First-principles data

| Crystal | Space group | Case | Method | Remark | Surface formation energy [J/m2] |
|---|---|---|---|---|---|
| Ba2BiSn2(151) surface | #65 | - | r2SCAN+rVV10 | - | 0.5 |
| Ge8Ni8Y3(001) surface | #12 | no spin | r²SCAN | - | 0.8 |
| Ag5Bi4S5Se4(321) surface | #139 | - | r2SCAN+rVV10 | perhaps lowered by a distortion | 0.5 |
| Ac2HfMgTe6(101) surface | #14 | - | r2SCAN+rVV10 | - | 0.6 |
| AgAsO3(210) surface | #227 | - | r²SCAN | perhaps lowered by a distortion | 0.8 |
| GeLu2O5(110) surface | #58 | - | r²SCAN | perhaps lowered by a distortion | 0.9 |
| CuHf3InIr2Sb2(051) surface | #44 | - | PBEsol | may be polar | 1.8 |
| BaFGdO2(130) surface | #74 | - | r²SCAN | - | 0.9 |
| Li4O6WZn(131) surface | #12 | - | r²SCAN | - | 0.8 |
| Ga2Ir3Se4(101) surface | #14 | - | r²SCAN | - | 1.0 |
| C15 W2Zr(311) surface | - | - | r²SCAN | - | 3.1 |
| SrY2Ge4O12 | P4/nbm | (201) surface | r²SCAN | may be polar | 1.3 |
| Be12Mo(210) surface | #139 | - | r²SCAN | - | 2.6 |
| Al2O6W(01-11) surface | #150 | - | r²SCAN | - | 1.1 |
| CuP15 | P-1 | (011) surface | r²SCAN | - | 0.1 |
| Co13Mn8Sb8(111) surface | #216 | - | r²SCAN | - | 1.6 |